First-principles data

crystal, space group, system, method, remark, A_iso(¹⁸³W) [MHz]
ZrHfO4, Pc, "W_Hf-Mg_Hf complex, polar orthorhombic phase, Hf and Zr in alternate (001) planes, charge +1, spin 1/2, about C1 symmetry, nucleus: W with 7 O at 1.77 to 2.27 Å, part of the defect, 3.77 Å from the atom with the most spin", DD-PBE0 on HSE06 geometries, transition-metal guests' couplings missed their lab check; the PAW potential made test molecules' isotropic parts too large; the isotropic part lacks core polarization, -0.71
monoclinic HfO2, P21/c, "W_Hf-Mg_Hf complex, charge -1, spin 1/2, about C1 symmetry, nucleus: W with 7 O at 1.86 to 2.22 Å, part of the defect and with the most spin", DD-PBE0 on HSE06 geometries, "transition-metal guests' couplings missed their lab check; much of the isotropic part may be the PAW potential's error; the PAW potential made test molecules' isotropic parts too large; the orbital term is left out, and may be large; the isotropic part lacks core polarization", -193